the reaction Rh(C2H4)2(acac)* + O* → Rh(C2H4)2* + CH3C(O)2CHC(CH3)O* on Rh(111) precovered with 7.6 O per nm² (1.57 nm² cell, acac: acetylacetonate) was studied in harmonic transition-state theory on RPBE//rev-vdW-DF2 (remark: the layer has a lower arrangement that the search missed; the barrier may be too high, as the path starts above the reactants' lowest state; the layer rearranges into a higher form than its reference, and a lower one may exist; the search may have missed a lower arrangement of the layer; the barrier may be too low, as DFT didn't follow the whole path; DFT didn't follow the whole path; may be too fast, as any rise to the separated fragments isn't counted), where its log10 of the forward rate constant in s⁻¹ at 200 °C, per site at unit coverages equals -18.0, its log10 of the forward rate constant in s⁻¹ at 300 °C, per site at unit coverages equals -12.8 and its log10 of the forward rate constant in s⁻¹ at 400 °C, per site at unit coverages equals -9.1.